W(110) deposited on Ru-terminated RuSi(111) | r²SCAN+rVV10 | W<sub>sep</sub>: 4.62 J/m² | adhesion energy W<sub>ad</sub> (capped at twice the metal's surface energy): 4.62 J/m² | wetting angle: 80 deg | vertical distance across the interface: 2.06 Å